Computed values

dissociation of adsorbed CO into adsorbed C and O atoms on Mo(110) with 7.1 preadsorbed CO per nm², 1.12 nm² cell by rev-vdW-DF2 (remark: the barrier may be too high, as the path starts above the reactants' lowest state) → length of the breaking C-O bond in the transition state 1.76 Å, ν‡ (magnitude of the imaginary frequency, fixed slab) 506 1/cm, q_ads(TS), net Bader charge -1.75 e, ZPE difference between transition state and initial state -0.04 eV
the reaction OC(O)CFO* → CFC(O)O* + O* on Cu(111) by rev-vdW-DF2 → length of the breaking C-O bond in the transition state 2.42 Å, ν‡ (magnitude of the imaginary frequency, fixed slab) 38 1/cm, q_ads(TS), net Bader charge -1.62 e, ZPE difference between transition state and initial state -0.09 eV